Simulation summary

Compound; Symmetry; Case; Theory; Remark; Energy of substitution [eV]
SiGe; Imm2; As_{Ge} center, +1.2% biaxial strain in the (110) plane, 1/16 doping; DFT-PBE; doubtful: it includes the strain energy of another functional's geometry; 0.66